Simulation summary

[PBEsol] α-cristobalite SiO2(101) slab bearing 4.9 single silanols (≡Si-OH) per square nanometer of surface, band of the torsion of OH bonded to Si (the higher in wavenumber of 2 such; one mode per cell) at the reacting site after the step Hf-O-H* + GaMe3 → Hf-O-GaMe2* + CH4 (earlier: HfCl4 binds at O-H and loses Cl as HCl, then H2O replaces the grafted group's Cl with OH, releasing HCl (three times)), slab model with a cell area of 1.6 nm² (remark: not checked against measurements; the product may have lower forms): per-cell infrared absorption intensity for light polarized normal to the surface = 1.4 km/mol
[PBEsol] a-Si3N4 surface (4.3 NH2 nm⁻², 4.3 NH nm⁻²), band of the symmetric C-H stretch of CH3 bonded to Si (3 modes per cell) at the reacting site after the step N-H* + SiMe3(NMe2) → N-SiMe3* + HNMe2, slab model with a cell area of 1.2 nm² (remark: not checked against measurements; one small patch, and a learned potential made the glass; the product may have lower forms): per-cell infrared absorption intensity for light polarized normal to the surface = 5.4 km/mol
[rev-vdW-DF2] silicon (001) (clean, 2x1 reconstruction), band of the Sn-B stretch of BH2 bonded to Si and Sn (one mode per cell) at the reacting site after the step BH3(g) → BH2* + H* (at the two atoms of one dimer (bare Si and bare Sn)), slab model with a cell area of 2.4 nm² (remark: not checked against measurements; the product may have lower forms): per-cell infrared absorption intensity for light polarized normal to the surface = 0.2 km/mol
[rev-vdW-DF2] hydroxylated (-111) surface of monoclinic HfO2 with 2.3 terminal OH/nm² and 2.3 bridging OH/nm², band of the bend of OH bonded to Ga and Hf (mixed with the rock of CH3 bonded to C; the higher in wavenumber of 2 such; one mode per cell) at the reacting site after the step O-H* + GaEt3 → O-GaEt2* + C2H6, slab model with a cell area of 1.3 nm² (remark: not checked against measurements; the product may have lower forms): per-cell infrared absorption intensity for light polarized normal to the surface = 17 km/mol
[PBEsol] bare Ru(0001), band of the umbrella of CH3 bonded to N (one mode per cell) at the reacting site after the step NMe2* → MeN=CH2* + H* (earlier: NMe2 is adsorbed alone), 1.0 nm² cell (remark: not checked against measurements; the product may have lower forms): per-cell infrared absorption intensity for light polarized normal to the surface = 0.1 km/mol